Computed values

With r2SCAN on r2SCAN+rVV10 geometries, we obtain for one Cl2 molecule in Si30C10O55H30 supercell representing OSG (SiCOH) with 1 terminal methyl per 3 Si (at one cell's bottleneck, in a ring of 13 Si and 13 O atoms, centred 1.66 Å from the nearest atom of the undisturbed glass, closest contact Cl to H 2.61 Å) (remark: not checked against measurements; the glass is a bond-switching model; a lower path may be missing) a permeation barrier (highest point on the lowest-barrier path through the glass, relative to the free gas) of 1.05 eV and an activation energy for diffusion, from the most stable site to the top of the easiest path through the glass of 1.22 eV.
With LAK on r2SCAN geometries, we obtain for a Ga atom (bonded to 5 O; 3.65 Å from the defect) at an O vacancy holding one H (charge -1; as H on metal; the missing O was bonded to 1 Ga and 3 Zn; nearest metals Ga at 1.5 Å, Zn at 1.7 Å, Zn at 1.8 Å, Zn at 2.0 Å and Ga at 3.3 Å) in amorphous ternary oxide containing gallium and zinc in a mole ratio of 1 to 1 (remark: such values missed their lab check; a learned potential made the glass; metals trap two of the electrons, and in HSE06 such forms are almost never as stable as charge +1) a ⁷¹Ga quadrupolar coupling constant C_Q of -25.7 MHz.
With r2SCAN-D4//ωB97X-D3(BJ), we obtain for the gas-phase dissociative ionization e⁻ + Ru(allyl)I → RuI⁺ + allyl + 2 e⁻ (remark: not checked against measurements) an E_th (thermochemical, 0 K) of 10.87 eV.
Calculations on the gas-phase oxidative addition IrCp(CO) + NH3 → IrH(NH2)Cp(CO) with PW6B95-D3(BJ)//ωB97X-D3(BJ) (remark: the same calculation in ωB97M-V missed its lab check on activation energies; strong spin-orbit coupling is left out) yield an enthalpy of the singlet transition state relative to the separated reactants at 298 K of -43.4 kJ/mol.
Calculations on one CH4 molecule in hydrogenated a-SiC containing 42 atom % H (Si40C44H60 supercell) with rev-vdW-DF2 on r2SCAN+rVV10 geometries (remark: not checked against measurements; the glass is a bond-switching model) yield an E(host + gas) − E(host) − E(free gas) at the most stable site (median of 5 cells) of 0.15 eV.
With r2SCAN on r2SCAN+rVV10 geometries, we obtain for an F atom (bonded to Mo, and to Ru of the surface; F-Mo 2.10 Å, F-surface Ru 2.19 Å; one of 2 alike) of intact adsorbed MoF6 on bare Ru(0001) slab (coverage 0.99 per nm²) (remark: at best metastable, as a reacted form is lower) a net Bader charge of the fluorine atom in the ground state of -0.65 e, an atoms-in-molecules (AIM) charge on F with the core vacancy present and its charge counted of -0.03 e and a screening electrons gained by the adsorbate with the core hole (Bader count, which overstates charge transfer) of 0.59.
With r²SCAN, we obtain for Cu [Fm-3m, #225] (under a constant hydrostatic pressure of 4 GPa, in tension along [100], other stresses relaxed, stress and strain counted from the hydrostatic state) a volume change at 1% tensile strain of 0.2 %, a volume change at 2.5% tensile strain of 0.5 %, a volume change at 5% tensile strain of 1.1 % and a volume change at 7.5% tensile strain of 1.9 %.
Calculations on one impact of a neutral 50 eV Ar atom on a-SiO2 (free OH areal density 1.4 nm⁻²) (incident at 75° from the normal, on a line that passes 1.57 Å from O 0.6 Å below the top and 1.87 Å from O 0.4 Å below the top, slab at 0 K, depths below the host's highest atom, negative above it) with r2SCAN molecular dynamics (remark: one trajectory, not a mean; a learned potential made the glass) yield an increase in potential energy at t = 118.8 fs of 4.61 eV and an increase in potential energy at t = 160.1 fs of 4.17 eV.
With B3LYP-D4/C-PCM with no outer waters, we obtain for the neutral complex [SeO(OH)2] in water (trigonal pyramidal, singlet) a length of the terminal Se–oxo bond of 1.632 Å, a shortest selenium–hydroxide bond length of 1.802 Å and a longest Se–OH bond of 1.809 Å.
With scalar-relativistic MP2, we obtain for an isolated pair of neutral Se and Ir atoms (lowest electronic state found, head-on collision, by centre-of-mass energy) (remark: not checked against measurements) a closest-approach distance at 300 eV of 0.921 Å, a closest-approach distance at 1000 eV of 0.682 Å and a closest-approach distance at 3000 eV of 0.505 Å.
Calculations on the gas-phase electron–GeH3Cl collision process yielding the GeH2Cl⁺ fragment ion, a neutral H atom and 2 free electrons with B2GP-PLYP-D3(BJ)//ωB97X-D3(BJ) (remark: not checked against measurements) yield an E_th (thermochemical, 0 K) of 11.39 eV.
With B2GP-PLYP-D3(BJ)//ωB97X-D3(BJ), we obtain for gaseous MoOCl(OiPr) (name: chloro(isopropoxo)oxomolybdenum) (remark: the singlet is spin-contaminated, so the true gap may differ much) an E(singlet) − E(triplet) of 0.20 eV.